First-principles data

Compound & Space group & Case & Functional & Remark & Result \\
\hline
TiTaAl & P63/mmc & - & DFT-r2SCAN & - & mean on site force constant (Ti) 178 N/m; mean on site force constant (Ta) 200 N/m; mean on site force constant (Al) 154 N/m \\
Ga$_{2}$MgS$_{4}$ & R$\bar{3}$m & - & r²SCAN+rVV10 & - & rms displacement along one axis at 298 K (Mg) 0.117 Å; rms displacement along one axis at 298 K (Ga) 0.102 Å; rms displacement along one axis at 298 K (S) 0.105 Å \\
NiZnO$_{2}$ & R$\bar{3}$m & temperature: 300 K & r²SCAN+U & - & lattice thermal conductivity within one 100 nm grain (a) 8.2 W/(m K); lattice thermal conductivity within one 100 nm grain (b) 8.2 W/(m K); lattice thermal conductivity within one 100 nm grain (c) 7.4 W/(m K) \\
SnRhCuS$_{4}$ & Imma & - & DFT-r2SCAN & - & rms displacement along one axis at 298 K (Cu) 0.107 Å; rms displacement along one axis at 298 K (Rh) 0.063 Å; rms displacement along one axis at 298 K (Sn) 0.079 Å; rms displacement along one axis at 298 K (S) 0.076 Å \\
ordered Y$_{2}$Te$_{0.5}$Se$_{2.5}$ & C2/m & temperature: 600 K & r²SCAN+rVV10 & - & lattice thermal conductivity 1.5 W/(m K); isotopically pure lattice thermal conductivity 1.5 W/(m K); lattice thermal conductivity in 100 nm grains 1.3 W/(m K); lattice thermal diffusivity 1.1 mm²/s; isochoric heat capacity 1.37 MJ/(m³ K); heat capacity weighted anharmonic linewidth percent of frequency 3.3 \\
GaMo4S8 & F-43m & - & DFT-r2SCAN & - & nearest neighbours (Ga–S) 2.29 Å; nearest neighbours (Mo–S) 2.34 Å \\
herderite (CaBePO$_{4}$F) & - & temperature: 300 K & DFT-r2SCAN & - & cubic forces at classical thermal displacements percent of harmonic 13; four phonon percent of heat carrying phonons scattering 9; tunnelling percent of conductivity 13 \\
wurtzite BeTe & P6$_{3}$mc & - & DFT-r2SCAN & - & rms displacement along one axis at 0 K (Be) 0.069 Å; rms displacement along one axis at 0 K (Te) 0.036 Å \\
YCu3S3 & R-3 & at 300 K & DFT-r2SCAN & - & cubic forces at classical thermal displacements percent of harmonic 24; four phonon percent of heat carrying phonons scattering 27; tunnelling percent of conductivity 19 \\
RbFe(HPO3)2 & P63mc & - & r²SCAN+U and HSE06 & - & electronic permittivity 2.81; ionic permittivity 4.58; refractive index 1.68; birefringence 0.141; reflectance below the gap 0.064; electronic polarisability 14.2 Å³ per formula unit \\
MnSr$_{2}$BaS$_{4}$ & Cmcm & - & r²SCAN+rVV10 & has imaginary modes; without LO-TO splitting & highest zone-center phonon frequency 344 cm-1 \\
Ti$_{2}$CaSrN$_{4}$ & P4mm & - & DFT-r2SCAN & - & rms displacement along one axis at 0 K (Sr) 0.039 Å; rms displacement along one axis at 0 K (Ca) 0.054 Å; rms displacement along one axis at 0 K (Ti) 0.036 Å; rms displacement along one axis at 0 K (N) 0.060 Å \\